First-principles data

formula & case & method & remark & nuclear quadrupole coupling constant C_Q of ¹⁷O [MHz] \\
\hline
InGaZnO$_{4}$ (amorphous, low density, 4.75 g/cm³) & O atom (bonded to 1 In, 2 Ga and 1 Zn; 3.90 Å from the defect) at interstitial H (charge +1; as a hydroxyl; nearest metals Zn at 2.5 Å, In at 2.6 Å, Zn at 2.6 Å, In at 2.8 Å and In at 3.0 Å) & LAK on r2SCAN geometries & such values missed their lab check; a learned potential made the glass & -3.21 \\